Calculated properties

SiMe3(NMe2) adsorbed on bare NiSi(010), in the setting Pnma, whose b is the shortest axis, not dissociated, surface concentration 0.89E14 cm-2 | rev-vdW-DF2 (remark: may include a relaxation of the slab itself; the thin slab distorts; the surface is metastable, as it has a lower form) | min. d(N–Si), adsorbate N to surface Si: 2.05 Å